DFT results

With r2SCAN meta-GGA, we obtain for a neutral gallium vacancy (site 6 of 6) in Ga6PAs2Sb3 in P1, no. 1 (24-site supercell) an average nearest-neighbor outward relaxation at the defect site of -0.205 Å and a maximum host-atom displacement Δr_max of 0.510 Å.
With rVV10, we obtain for a neutral selenium vacancy (site 3 of 4) in ordered In0.75Ga0.25Se in R3m, no. 160 (32-site supercell) an average nearest-neighbor outward relaxation at the defect site of 0.273 Å and a maximum host-atom displacement Δr_max of 0.690 Å.
With r2SCAN meta-GGA, we obtain for a neutral nickel vacancy (10-fold site) in Ni5AlAs in P4/mmm, no. 123 (28-site supercell) an average nearest-neighbor outward relaxation at the defect site of -0.024 Å and a maximum host-atom displacement Δr_max of 0.073 Å.
With r2SCAN meta-GGA, we obtain for a neutral Ni vacancy in ScNi4Cu in F-43m (24-atom cell) an average nearest-neighbor outward relaxation at the defect site of -0.037 Å and a maximum host-atom displacement Δr_max of 0.052 Å.
With r2SCAN meta-GGA, we obtain for a neutral indium vacancy (site 1 of 2) in CsInF3 in R-3, no. 148 (30-site supercell) an average nearest-neighbor outward relaxation at the defect site of 0.699 Å and a maximum host-atom displacement Δr_max of 0.734 Å.
Calculations on a neutral lanthanum vacancy (site 1 of 3) in Ca3La5 in P4/mmm, no. 123 (32-site supercell) with r2SCAN meta-GGA yield an average nearest-neighbor outward relaxation at the defect site of -0.068 Å and a maximum host-atom displacement Δr_max of 1.159 Å.
With r2SCAN meta-GGA, we obtain for a neutral scandium vacancy in scandium chromite in Pnma, no. 62 (40-site supercell) (remark: not the ground state) an average nearest-neighbor outward relaxation at the defect site of 0.178 Å and a maximum host-atom displacement Δr_max of 0.236 Å.
Calculations on a neutral Co-on-P antisite in Ta4CoP in I422 (24-atom cell) with r2SCAN meta-GGA yield an average nearest-neighbor outward relaxation at the defect site of -0.014 Å and a maximum host-atom displacement Δr_max of 0.019 Å.
Calculations on a neutral strontium vacancy in CsSrN9 in C2/c, no. 15 (44-site supercell) with r2SCAN meta-GGA yield an average nearest-neighbor outward relaxation at the defect site of 0.394 Å and a maximum host-atom displacement Δr_max of 0.791 Å.
Calculations on a neutral cadmium vacancy (site 4 of 5) in ordered Cd0.625Zn0.375Se in Cm, no. 8 (32-site supercell) with r2SCAN meta-GGA yield an average nearest-neighbor outward relaxation at the defect site of -0.206 Å and a maximum host-atom displacement Δr_max of 0.250 Å.
Calculations on a neutral selenium vacancy (next to 1 Hf and 2 Zr) in Hf3ZrS6Se2 in Pm, no. 6 (24-site supercell) with r2SCAN+D3(BJ) yield an average nearest-neighbor outward relaxation at the defect site of 0.049 Å and a maximum host-atom displacement Δr_max of 0.102 Å.
With r2SCAN meta-GGA, we obtain for a neutral cesium vacancy (7-fold site) in Cs2LiPO4 in Cmc2_1, no. 36 (32-site supercell) an average nearest-neighbor outward relaxation at the defect site of 0.014 Å and a maximum host-atom displacement Δr_max of 0.228 Å.